Simulation summary

orthorhombic HfZr2TiO8 in #21, C222 ordering, 50% unlike pairs
functional: PBEsol+U
relative energy taking the C222 atomic ordering with 100% unlike-species pairs as zero: 1.402 meV atom⁻¹